Calculated properties

1. Al$_4$Ga$_3$MgBa$_2$ [No. 115], neutral Al vacancy (V$_{\mathrm{Al}}$) (site 2 of 3), 30 atoms/cell: TASK density of states within about 0.4 eV of the Fermi energy 0.234 states/eV per atom
2. GaCuCa$_4$ [No. 97], neutral Ga vacancy (V$_{\mathrm{Ga}}$), 24 atoms/cell: HSE density of states within about 0.4 eV of the Fermi energy 0.673 states/eV per atom
3. Nb$_3$B$_2$ [No. 127], Cu atom occupying a Nb lattice site (Cu$_{\mathrm{Nb}}$) (12-fold site), substituted fraction x = 1/18: HSE density of states within about 0.4 eV of the Fermi energy 0.253 states/eV per atom
4. Al$_2$Ni [No. 139], In atom occupying an Al lattice site (In$_{\mathrm{Al}}$) (10-fold site), substituted fraction x = 1/20: HSE density of states within about 0.4 eV of the Fermi energy 0.301 states/eV per atom
5. Al$_5$Ag$_2$Sr [No. 71], Au atom occupying an Ag lattice site (Au$_{\mathrm{Ag}}$), substituted fraction x = 1/8: r2SCAN+SOC density of states within about 0.4 eV of the Fermi energy 0.274 states/eV per atom
6. TaMoS2Se2, N substituting for S (next to 2 Mo and 1 Ta) in a sheet, 1 in 12: r²SCAN density of states within about 0.4 eV of the Fermi energy 0.467 states/eV per atom
7. ZnV$_2$N [No. 194]: HSE density of states within about 0.4 eV of the Fermi energy 0.464 states/eV per atom
8. VAgGa [P4/nmm], Ti substituting for V, 1 in 8: LDA density of states within about 0.4 eV of the Fermi energy 0.541 states/eV per atom
9. InNi$_3$C [No. 166], Cl atom occupying a C lattice site (Cl$_{\mathrm{C}}$), substituted fraction x = 1/7: r2SCAN+SOC density of states within about 0.4 eV of the Fermi energy 0.425 states/eV per atom
10. Al$_2$CuNiCo [No. 156], Au atom occupying a Cu lattice site (Au$_{\mathrm{Cu}}$), substituted fraction x = 1/6: GGA-PBEsol density of states within about 0.4 eV of the Fermi energy 0.607 states/eV per atom
11. In$_2$RhIr [No. 123], Ag atom occupying a Rh lattice site (Ag$_{\mathrm{Rh}}$), substituted fraction x = 1/8: LDA density of states within about 0.4 eV of the Fermi energy 0.475 states/eV per atom
12. Ga$_7$Cu$_2$Sr$_3$ [No. 12]: HSE density of states within about 0.4 eV of the Fermi energy 0.334 states/eV per atom